Simulation summary

According to DFT-PBE, the point defect V_Ge^0 (site 4 of 5) in orthorhombic ordered Si0.125Ge0.875 [Amm2, No. 38] (32-atom cell) has a mean outward displacement of first-shell atoms from the defect site of -0.319 Å and a maximum atomic displacement in the host lattice of 0.390 Å.